DFT results

With r2SCAN, we obtain for LuOsB₂ (Pnma, orthorhombic) a volume of 11.9 Å³ per atom.

Calculations on Sc₄AgS₂ (Cmcm, orthorhombic) with r2SCAN yield an energy of formation of -1.30 eV per atom.

Calculations on NaOCN (Cm, monoclinic) (no spin) with r2SCAN yield a density of 1.97 g/cm³ and a cohesive energy of 5.12 eV/atom.

Calculations on Li₅Ni₃Ti₂O₁₀ (P1̄, triclinic) with r²SCAN+U yield a volume of 8.8 Å³ per atom.

Calculations on Zr₅Zn₃₉ (C2/m, monoclinic) with r2SCAN yield a bulk modulus of 105 GPa.

With r2SCAN, we obtain for TaSb₃O₇ (P2₁, monoclinic) an energy of formation of -1.90 eV per atom.

With r²SCANh, we obtain for Zn₁₂SnSi₅O₂₄ (P1, triclinic) a calculated least direct gap of 4.02 eV, a calculated band gap with spin-orbit coupling of 4.02 eV, a density of 4.45 g/cm³ and an energy above competing phases of 35 meV/atom.

Calculations on Zr₇Pd₃(105) surface (P4/mmm, tetragonal) with r2SCAN yield a work function of 3.92 eV.